crystal; system; theory; remark; surface energy per unit area (mean of both faces) [J m⁻²]; energy difference E − Em (m: bulk monoclinic P21/c phase) [meV per cation]; relative energy of the parent bulk polymorph, referenced to bulk monoclinic P21/c [meV per cation]; size of the vacuum-level shift from one face to the other [eV]
freestanding (010)-oriented Hf0.5Zr0.5O2 thin film 5 cation layers thick, cut from the ferroelectric orthorhombic Pca2_1 phase; polar axis c, Hf and Zr in alternate planes, bare; r2SCAN on r2SCAN+rVV10 geometries; not checked against measurements; 2.06; 737.3; 54.6; 0.32